Simulation summary

HSE12 predicts that rhombohedral Cl6 Mn1 Sn1 Tl2 (112̄0) in R3̄ (slab thickness = 14.8 Å) (remark: not the ground state) has a CBM depth below vacuum of 2.89 eV. PBEsol+DMFT predicts that Cu3Au-type PtNi₃ has a largest local d moment surviving at long times in the paramagnet of 0.307 μ_B and a maximum equal-time d-shell moment of 1.054 μ_B. DFT-LDA predicts that In substituting for Hf in Hf2S in P63/mmc (1 in 16) (remark: doubtful: it includes the strain energy of another functional's geometry) has a substitution energy E_sub of 1.12 eV. r²SCAN+D3(BJ) predicts that the neutral potassium self-interstitial in orthorhombic Br3 Cu1 K2 in Pnma (48 atoms per supercell, pure elements as reference) (remark: doubtful: it includes the strain energy of another functional's geometry) has a formation energy E_f of 1.02 eV. DFT-LDA gives hexagonal Al1 C2 V4 Zn1 (112̄0) in P6̄m2 (slab thickness = 4.3 Å) a density of states within about 0.2 eV of the Fermi energy of 0.627 states/eV per atom. DFT-LDA gives Br substituting for O (next to 4 La) in La2Sn2O7 in Fd-3m (1 in 28) (remark: doubtful: it includes the strain energy of another functional's geometry) a substitution energy E_sub of 8.74 eV. SCAN predicts that substitutional hafnium on the tungsten site in hexagonal B4 Ru1 W1 in P6̄m2 (1/4 substitution) has a density of states within about 0.4 eV of the Fermi energy of 0.312 states/eV per atom. MACE-MPA-0 (machine-learned potential) predicts that neutral antisite silicon on the titanium sublattice (site 3 of 3) in trigonal C6 Hf1 Si2 Ti3 in P3m1 (48 atoms per supercell, pure elements as reference) has a formation energy E_f of 0.66 eV. DFT (PBEsol) gives Sb substituting for Po in Ra2CuPoO6 in Fm-3m (1 in 4) a density of states within about 0.4 eV of the Fermi energy of 0.406 states/eV per atom. r²SCAN+SOC gives tetragonal Sn2 Ta5 V1 in P4̄m2 a density of states within about 0.4 eV of the Fermi energy of 1.018 states/eV per atom. MACE-MPA-0 (machine-learned potential) predicts that FeCo4Pd6Cu in Pmm2 has a volume of 13.6 Å³/atom. r2SCAN meta-GGA gives monoclinic Hg2 S3 Se1 Zn2 (010) in Cm (slab thickness = 8.0 Å) an ionization potential (IP) of 6.08 eV. SevenNet-0 (machine-learned potential) predicts that the (001) surface of Ni8Te in I4/mmm (5.4 Å film) has a γ_surf of 1.50 J/m². revTPSS predicts that a neutral palladium monovacancy in tetragonal Ag2 Pd1 Sc3 in P4/mmm (24 atoms per supercell, pure elements as reference) (remark: doubtful: it includes the strain energy of another functional's geometry) has a formation energy E_f of 2.53 eV. r2SCAN meta-GGA gives Zr substituting for Y (6-fold site) in Y8CP3Se3 in R-3m (1 in 16) a density of states within about 0.4 eV of the Fermi energy of 0.458 states/eV per atom. DFT-LDA gives Bi substituting for Se in Hf2N2Se in Immm (1 in 5) a net magnetic moment of the simulation cell (spin only) of 0.949 μ_B and a largest local magnetic moment (spin contribution) of 0.196 μ_B.